## Mg3Ni4Si3 in #6
DFT (PBEsol) results
⟨d_NN⟩ (Mg site, 11-fold coordination): 2.748 Å